Calculated properties

MS-PBEl gives the Sb(Bi) defect in Ga2SnBi2 (space group I4/mmm, no. 139) (1 in 10) a mean density of states in a window of roughly ±0.4 eV centred on EF of 0.515 states/eV per atom.
DFT-r2SCAN predicts that Nb4VRu3 (space group Cmmm, no. 65) has a mean density of states in a window of roughly ±0.4 eV centred on EF of 0.779 states/eV per atom and a ΔH_mix relative to V5Ru3 (Cmmm) and Nb5Ru3 (Cmmm) of 10.13 meV/atom.
DFT-PBEsol gives the Pt(Co) defect in VIrCo (space group P63/mmc, no. 194) (1 in 12) a mean density of states in a window of roughly ±0.4 eV centred on EF of 0.766 states/eV per atom.
rev-vdW-DF2 predicts that the As(Se) defect (site 1 of 5) in TaW3Se5Te3 (space group P3m1, no. 156) (1 in 15) has a mean density of states in a window of roughly ±0.4 eV centred on EF of 0.366 states/eV per atom.
r2SCAN+SOC predicts that the neutral Ta(Ti) defect in TiTaSb (space group I4/mmm, no. 139) (30-atom cell) has a mean density of states in a window of roughly ±0.4 eV centred on EF of 0.577 states/eV per atom.
optB86b-vdW predicts that a neutral Sn vacancy in RuRhZnSn (space group F-43m) (32-atom cell) has a mean density of states in a window of roughly ±0.4 eV centred on EF of 0.708 states/eV per atom.
HSEsol gives the neutral Va(Ti) defect (6-fold site) in Ti10NiSnSb4 (space group C2, no. 5) (32-atom cell) a mean density of states in a window of roughly ±0.4 eV centred on EF of 0.692 states/eV per atom.
r2SCAN+SOC gives In substituting for Al in PtNi3Al4 (space group I4/mmm) (1 in 16) a mean density of states in a window of roughly ±0.4 eV centred on EF of 0.430 states/eV per atom.
DFT-HSE06 gives the Pd(Sn) defect in IrSn2 (space group Fm-3m, no. 225) (1 in 16) a mean density of states in a window of roughly ±0.4 eV centred on EF of 0.397 states/eV per atom.
r2SCAN+rVV10 predicts that the S(Te) defect (site 3 of 4) in Nb2MoSe2Te4 (space group P3m1, no. 156) (1 in 16) (remark: doubtful: the cells may differ in a second way, such as a distortion that only some of them made, so their differences needn't come from the stated change) has a mean density of states in a window of roughly ±0.4 eV centred on EF of 0.561 states/eV per atom.
DFT-PBEsol gives Bi substituting for Cu in orthorhombic Cu2GeSe3 (space group Imm2) (1 in 10) (remark: doubtful: it relaxed to a cell whose proportions differ from the given one's by over 8%) a mean density of states in a window of roughly ±0.4 eV centred on EF of 0.230 states/eV per atom.
DFT-PBEsol predicts that the neutral La(Pt) defect (next to 1 Ir and 6 La) in La6IrCoPt2 (space group R3, no. 146) (30-atom cell) has a mean density of states in a window of roughly ±0.4 eV centred on EF of 0.903 states/eV per atom.
r2SCAN+SOC predicts that Sc3SeS2 (space group Immm, no. 71) has a mean density of states in a window of roughly ±0.4 eV centred on EF of 0.546 states/eV per atom.
DFT (LDA) predicts that BaSrCoWO6 (space group F-43m, no. 216) (remark: not the ground state) has a mean density of states in a window of roughly ±0.4 eV centred on EF of 0.342 states/eV per atom, a near-EF spin polarization of -88.67 % and a highest spin moment of any atom of 2.532 μB.
rSCAN predicts that Hf2TiCN2 (space group P-3m1, no. 164) has a mean density of states in a window of roughly ±0.4 eV centred on EF of 0.325 states/eV per atom.
r2SCAN+SOC gives the La(Ca) defect in Sr2CaCu2 (space group P4/mbm, no. 127) (1 in 6) a mean density of states in a window of roughly ±0.4 eV centred on EF of 0.673 states/eV per atom.
DFT-r2SCAN gives Ti4WRh3 (space group P4/mmm) a mean density of states in a window of roughly ±0.4 eV centred on EF of 0.868 states/eV per atom.
DFT-PBEsol gives Mo substituting for Au in Nb3Au (space group Pm-3n) (1 in 8) a mean density of states in a window of roughly ±0.4 eV centred on EF of 1.069 states/eV per atom.
HISS gives the S(C) defect (next to 6 Zr) in Al4Zr2C5 (space group C2/m, no. 12) (1 in 15) a mean density of states in a window of roughly ±0.4 eV centred on EF of 0.082 states/eV per atom.
DFT-PBEsol gives the neutral Va(Ti) defect in Ti2MoCu (space group Fm-3m, no. 225) (32-atom cell) a mean density of states in a window of roughly ±0.4 eV centred on EF of 0.789 states/eV per atom.
DFT-HSE06 predicts that Au substituting for Co in La5CoSn (space group P4/mmm) (1 in 4) has a mean density of states in a window of roughly ±0.4 eV centred on EF of 0.919 states/eV per atom.
DFT (LDA) predicts that HfZr3WC5 (space group R3m, no. 160) has a mean density of states in a window of roughly ±0.4 eV centred on EF of 0.245 states/eV per atom.
rev-vdW-DF2 predicts that the Si(C) defect in V4AlC2P (space group P-6m2, no. 187) (1 in 8) has a mean density of states in a window of roughly ±0.4 eV centred on EF of 0.551 states/eV per atom.
BLYP predicts that Ti2CrIr (space group P4/mmm, no. 123) has a mean density of states in a window of roughly ±0.4 eV centred on EF of 0.864 states/eV per atom.
DFT-HSE06 gives the Ta(Y) defect in Y2RuNi (space group P4/mmm, no. 123) (1 in 16) a mean density of states in a window of roughly ±0.4 eV centred on EF of 0.392 states/eV per atom.
HSE12s predicts that the Ga(Fe) defect (next to 8 Fe) in D03-ordered Fe3Al (4.17% Ga) has a mean density of states in a window of roughly ±0.4 eV centred on EF of 0.305 states/eV per atom, a near-EF spin polarization of -32.95 %, a total spin magnetic moment of the cell of 64.9 μB and a highest spin moment of any atom of 3.281 μB.
AM05 gives the Bi(Sn) defect in GeSi5C5Sn (space group Pm, no. 6) (1 in 4) a mean density of states in a window of roughly ±0.4 eV centred on EF of 0.117 states/eV per atom.
DFT-PBEsol gives the Bi(Sc) defect in ScCoBN (space group P4/nmm, no. 129) (1 in 8) a mean density of states in a window of roughly ±0.4 eV centred on EF of 0.342 states/eV per atom.
r2SCAN+D3(BJ) predicts that Zr2Ti2VN5 (space group R-3m, no. 166) has a mean density of states in a window of roughly ±0.4 eV centred on EF of 0.476 states/eV per atom.
DFT-HSE06 gives the neutral W(Mo) defect (site 4 of 4) in W5Mo7 (space group P2/m, no. 10) (24-atom cell) a mean density of states in a window of roughly ±0.4 eV centred on EF of 0.404 states/eV per atom.
DFT-r2SCAN gives MgAu2ZnAl (space group P3m1, no. 156) a mean density of states in a window of roughly ±0.4 eV centred on EF of 0.234 states/eV per atom.
DFT-HSE06 predicts that CaScHf2N4 (space group Imma) has a mean density of states in a window of roughly ±0.4 eV centred on EF of 0.137 states/eV per atom.